Simulation summary

ordered Si0.5Sn0.5 (space group Cm)
functional: HSE06
calculated E_g: 0.00 eV